First-principles data

Task: estimate the r2SCAN+rVV10 result for CsK(SH)2 in Pm.
Answer: hole mass (along b) 1.2 m_e, hole mass (at 4° from a) 1.4 m_e and hole mass (at 4° from the normal to the ab plane) 4.4 m_e

Q: What does r2SCAN give for KScGe₂O₆ in C2/c?
A: The hole mass (along b) is 4.1 m_e, the hole mass (at 7° from the normal to the ab plane) is 4.5 m_e and the hole mass (at 7° from a) is 9.1 m_e.

Q: What does r2SCAN+U+rVV10 give for KTlCoCl₄ in P2₁/m?
A: The hole mass (at 9° from a) is 2.5 m_e, the hole mass (along b) is 7.5 m_e and the hole mass (at 9° from the normal to the ab plane) is 13 m_e.

Task: estimate the r2SCAN result for KMoTeO₆ in P3̄1c.
Answer: hole mass (in the ab plane) 1.5 m_e

Task: estimate the r2SCAN result for CaRu(BO₃)₂ in R3̄.
Answer: hole mass (in the ab plane) 9.7 m_e and hole mass (along c) 8.1 m_e

Task: estimate the r2SCAN result for Ta₂Ir₂GaSb in I4̄2d.
Answer: hole mass (in the ab plane) 0.56 m_e and hole mass (along c) 1.2 m_e

Q: What does r2SCAN+U give for Ba₂CrNbO₆ in P6₃/mmc?
A: The hole mass (in the ab plane) is 5.1 m_e and the hole mass (along c) is 47 m_e.

Q: What does r2SCAN+U give for Tl₂NiTiO₆ in C2/m?
A: The hole mass (along b) is 1.3 m_e and the hole mass (at 20° from the normal to the ab plane) is 7.0 m_e.

Task: estimate the r2SCAN+rVV10 result for C4H10O in P1.
Answer: hole mass (at 3° from a) 5.4 m_e and hole mass (at 12° from [01−1]) 48 m_e

Q: What does r2SCAN+rVV10 give for K₂Ag₂HgCl₆ in C2/m?
A: The hole mass (at 12° from c) is 2.5 m_e, the hole mass (along b) is 4.1 m_e and the hole mass (at 12° from the normal to the bc plane) is 6.1 m_e.

Task: estimate the r2SCAN+U result for Li₄FeCrO₆ in P1.
Answer: hole mass (at 17° from [1−11]) 3.5 m_e, hole mass (at 11° from [111]) 5.5 m_e and hole mass (at 7° from [10−1]) 30 m_e

Q: What does r2SCAN+rVV10 give for C₁₄H₁₀Cl₂O₂ in P1̄?
A: The hole mass (at 10° from a) is 3.0 m_e, the hole mass (at 15° from [111]) is 8.9 m_e and the hole mass (at 12° from [01−1]) is 46 m_e.

Q: What does r2SCAN give for PmZn₃P₃ in P6₃/mmc?
A: The hole mass (in the ab plane) is 0.36 m_e and the hole mass (along c) is 0.70 m_e.

Task: estimate the r2SCAN result for AuGaS₂ in Pc.
Answer: hole mass (at 3° from c) 0.45 m_e, hole mass (at 3° from the normal to the bc plane) 0.67 m_e and hole mass (along b) 6.9 m_e

Task: estimate the r2SCAN+rVV10 result for CsIn2PuI6 in P1.
Answer: hole mass (at 8° from [01−1]) 0.41 m_e, hole mass (at 19° from [111]) 1.1 m_e and hole mass (at 12° from [1−1−1]) 1.8 m_e

Task: estimate the r2SCAN result for Tl₂U₃TiO₁₂ in R3̄m.
Answer: hole mass (in the ab plane) 5.8 m_e and hole mass (along c) 1.4 m_e

Q: What does r2SCAN give for BiCdO₃ in R3?
A: The hole mass (in the ab plane) is 3.1 m_e and the hole mass (along c) is 3.3 m_e.

Task: estimate the r2SCAN result for CsLuW2O8 in P2/c.
Answer: hole mass (along b) 6.6 m_e and hole mass (at 2° from c) 9.3 m_e

Task: estimate the r2SCAN+U+rVV10 result for CrICl₂ in C2/m.
Answer: hole mass (at 2° from [10−1]) 4.6 m_e, hole mass (along b) 9.6 m_e and hole mass (along [101]) 12 m_e

Task: estimate the r2SCAN+U result for LiLa2CrO6 in P-1.
Answer: hole mass (at 4° from [110]) 8.8 m_e and hole mass (at 5° from [1−10]) 28 m_e

Task: estimate the r2SCAN result for (NH₄)₃Ga₂(PO₄)₃ in C2/c.
Answer: hole mass (at 9° from a) 2.2 m_e, hole mass (along b) 5.8 m_e and hole mass (at 9° from the normal to the ab plane) 14 m_e

Task: estimate the r2SCAN+U result for CrMoO₄ in C2/c.
Answer: hole mass (normal to the bc plane) 1.3 m_e, hole mass (along b) 2.7 m_e and hole mass (along c) 5.0 m_e

Task: estimate the r2SCAN+rVV10 result for LuPS₄ (lutetium thiophosphate) in P2₁/c.
Answer: hole mass (along b) 1.1 m_e, hole mass (at 16° from c) 1.2 m_e and hole mass (at 16° from the normal to the bc plane) 7.5 m_e

Task: estimate the r2SCAN result for Ac4CuO7 in C2/m.
Answer: hole mass (along b) 0.24 m_e and hole mass (at 3° from a) 4.1 m_e